At the PET-OMat-S (machine-learned potential) level, Al<sub>2</sub>FeLa<sub>3</sub>O<sub>9</sub> [Cmmm] (under uniaxial strain of +1.6% in the [010] direction) shows an energy relative to the unstrained cell of 2.408 meV/atom and a uniaxial stress, positive in tension of 4.273 GPa.
At the PBEsol level, Zr<sub>6</sub>C<sub>3</sub>N [C2] shows a density of states within about 0.2 eV of the Fermi level of 0.485 states/eV per atom.
As measured, Cu2ZnGeSe4 (stannite, I-42m) at ambient pressure has a = 5.61, c = 11.047 Å (300 K). As measured, Cu2ZnGeSe4 (tetragonal stannite, I-42m) at ambient pressure has a density of 5.54 g/cm³ (calculated from X-ray cell). According to r2SCAN, stannite-type copper zinc germanium selenide (at a pressure of 1 GPa) has a lattice constant a of 5.554 Å, a lattice constant c of 11.14 Å, a density of 5.614 g/cm³, a mean distance to the nearest neighbour of 2.395 Å, a shortest distance from Cu to its first shell of neighbours of 2.381 Å and a longest distance from Cu to its first shell of neighbours of 2.381 Å.
At the r2SCAN level, CrMo<sub>2</sub>N [P6<sub>3</sub>/mmc] (remark: doubtful: it includes the strain energy of another functional's geometry) shows a formation energy of 0.10 eV per atom.